Calculated properties

Within DD-PBE0 on r2SCAN+rVV10 geometries, the 8-formula-unit BaTiO3 perovskite supercell with 1 Y substituted for Ti and 1 F for O (lowest arrangement found, stress-free, space group P1) (remark: not checked against measurements) is found to have a calculated band gap of 4.06 eV.

Within HSE06 on r2SCAN+rVV10 geometries, Gd-doped m-HfO2 (P21/c), 6.25 cat% Gd, with 1.56% compensating O vacancies (clamped to the polar phase's (001) plane at 0% biaxial strain, in its own lowest orientation, one quasi-random Hf30Gd2O63 cell) (remark: not checked against measurements; 4f levels left out) is found to have a calculated band gap (counting any defect levels) of 5.47 eV.

t-HfO2:Be (P42/nmc) with 9.38% Be on the cation sublattice and 4.69% charge-compensating V_O on the O sublattice (stress-free, one quasi-random Hf29Be3O61 cell) was studied in HSE06 (remark: not checked against measurements; the tetragonal cell is distorted, and is tetragonal only on average), where its calculated band gap (counting any defect levels) equals 6.01 eV.

Within r2SCAN+rVV10, polar Pca2₁ ZrO2 containing Ca on 3.12% of cation sites together with compensating O-site vacancies on 1.56% of O sites (clamped to the polar phase's (111) plane at +1% biaxial strain, in its own lowest orientation, one quasi-random Zr31CaO63 cell) (remark: not checked against measurements) is found to have a calculated band gap (counting any defect levels) of 3.88 eV.

Within HSE06 on r2SCAN+rVV10 geometries, polar Pca2₁ ZrO2 containing Sc on 6.25% of cation sites together with compensating O-site vacancies on 1.56% of O sites ((001) film at +1% biaxial strain, one quasi-random Zr30Sc2O63 cell, uniform polarization reversal through the tetragonal structure) is found to have a calculated band gap (at the transition state) of 5.37 eV.

La-doped layered hexagonal Al0.83Sc0.17N (12.5% of cation sites, layers held flat) (stress-free, one quasi-random Al34Sc8La6N48 cell) was studied in HSE06 on r2SCAN+rVV10 geometries (remark: this method missed its lab check), where its calculated band gap (counting any defect levels) equals 2.68 eV.

Within HSE06 on r2SCAN+rVV10 geometries, tetragonal (P42/nmc) ZrO2 with Ga on 6.25% of the cation sites and compensating vacancies on 1.56% of the O sites (clamped to the polar phase's (111) plane at -3% biaxial strain, in its own lowest orientation, one quasi-random Zr30Ga2O63 cell) (remark: not checked against measurements; the tetragonal cell is distorted, and is tetragonal only on average) is found to have a calculated band gap (counting any defect levels) of 5.43 eV.

Within DD-PBE0 on r2SCAN+rVV10 geometries, perovskite-type LaLuO3 ((001) film at -2% biaxial strain, space group P21/m) (remark: not checked against measurements; 4f levels left out) is found to have a calculated band gap of 6.91 eV.